Computed values

1. K₂Na₅ (R3̄m, #166): r2SCAN formation energy 0.01 eV/atom
2. Ca3YPt4 (I4/mmm): r2SCAN formation energy -1.04 eV/atom